Simulation summary

crystal, space group, system, method, remark, result
TiCo2Sn, P4/mmm, -, DFT-PBEsol, without LO-TO splitting, maximum zone-center phonon frequency (no LO-TO splitting) 272 cm^-1
W2Ru2Cu3Ni, No. 8, -, r²SCAN-L, doubtful: it includes the strain energy of another functional's geometry, total-energy difference E − E(ordered Fmmm) -2.669 meV/atom
GaBr2I, No. 12, -, HSE06+D3, -, avg. NN distance at the Ga site (6 neighbors) 2.616 angstrom
Mn2Co3Al, No. 65, uniaxial strain ε = -0.5% along [001], DFT-PBEsol, -, largest Al–ligand distance in the first coordination shell 2.828 angstrom; average transverse strain 0.183 %
In6BAsP2Sb4, No. 8, -, PET-MAD-S 1.6 (machine-learned potential), -, formation energy per atom -0.08 eV/atom
Sr2Zn4GeSi3, No. 115, (001) in-plane biaxial strain of -1%, WC, -, volume 18.9 A^3/atom
ZnIn3AsSe4, No. 1, "P1-type order, 44% pairs of dissimilar atoms", GW (G0W0 from r²SCAN), -, calculated E_gap 1.72 eV
Ta4CrFe3, No. 139, -, DFT-r2SCAN, doubtful: it includes the strain energy of another functional's geometry, formation energy per atom 0.00 eV/atom
AuAgS4, No. 13, -, DFT-PBEsol, doubtful: the gap is so narrow that the bands may be inverted, electron band mass 0.26 m₀
Ca2NiAu3Ga4, No. 115, -, HISS, -, volume 19.5 A^3/atom
Hf4MnPd3, No. 123, -, DFT-PBEsol, -, formation energy per atom -0.54 eV/atom
Na2MgCdF6, No. 146, -, GW (G0W0 from PBEsol), -, "calculated direct gap Eg,dir 8.069 eV"
Mn7Co, R-3m, -, MEAM (force field), -, "c44 33.47 GPa; νH 0.384; polycrystalline longitudinal sound velocity 5.071 km s⁻¹; speed of sound (shear waves, polycrystal) 2.198 km s⁻¹; ΘD (elastic) 321.5 K"
TiNi3AlGa, Pmm2, -, PET-OMat-S (machine-learned potential), doubtful, "polycrystalline shear modulus in the Voigt-Reuss-Hill approximation 31.47 GPa; isotropic Young's modulus in the Voigt–Reuss–Hill (VRH) scheme 88.34 GPa; νH 0.404; polycrystalline longitudinal sound velocity 5.266 km s⁻¹; speed of sound (shear waves, polycrystal) 2.116 km s⁻¹; ΘD (elastic) 306.4 K"
ReFeCoGe, No. 216, -, DFT-PBEsol, -, calculated E_gap 0.00 eV
LaNi4Ag, F-43m, on the lattice of LaPt4Ag, OFR2, -, density of states within about 0.2 eV of the Fermi energy 1.149 states/eV per atom; spin polarization near the Fermi level -59.33 %; highest spin moment of any atom 0.406 Bohr magnetons
BiSeO, No. 139, -, PBEsol+D3(BJ), doubtful: the gap is so narrow that the bands may be inverted, electron band mass 0.25 m₀
Bi2AlS4I, No. 12, -, DFT-HSE06, -, calculated E_gap 2.30 eV
La4Pd3Rh, P-1, P1 order with 50% unlike pairs, DFT-r2SCAN, -, volume 25.1 A^3/atom
IrRh4, No. 87, -, vdW-DF3-opt2, -, formation energy per atom -0.01 eV/atom
Hg2Mg4S3Se3, No. 156, -, TASK, -, direction-averaged hole mass mh (harmonic mean) 0.501 m₀
Cs3RbO2, No. 115, -, DFT-HSE06, doubtful, direction-averaged hole mass mh (harmonic mean) 2.486 m₀
Sn3Si2GeN8, No. 8, -, DFT-r2SCAN, -, a 10.37 angstrom; length of lattice vector b 6.059 angstrom; lattice parameter c 5.990 angstrom; theoretical density 6.447 g/cm3; average nearest-neighbour interatomic distance 1.912 angstrom; conventional-cell β 125.2 °
Cu8AgAu, P2/m, -, DFT-PBEsol, -, volume 12.7 A^3/atom